Computed values

Crystal, System, Theory, Remark, Isotropic part of the nitrogen-14 hyperfine tensor [MHz], Nitrogen-14 anisotropic hyperfine parameter (A∥ − a)/2 [MHz], e²Qq/h (¹⁴N) [MHz], Atomic spin population (Voronoi partitioning) [electrons]
β-Si3N4, "C dopant on a Si site, charge -1, spin 1/2, about C1 symmetry, nucleus: N with 1 C at 1.44 Å and 2 Si at 1.75 to 1.76 Å, 1.44 Å from the atom with the most spin", DD-PBE0 on HSE06 geometries, this charge is never the stable one, -4.26, 2.77, -3.50, 0.053